First-principles data

Mo_Si near the amorphous SiO₂/MoS₂ monolayer heterointerface, site in the amorphous SiO₂ film, 5.3 Å off interface 2, CN = 4 (O) by HISS (remark: one site in one model; shallow levels aren't counted) => most stable charge state for E_F at the valence band maximum of monolayer MoS₂ 1 e, ground-state defect charge q with ε_F at the monolayer MoS₂ conduction-band minimum 0.00 e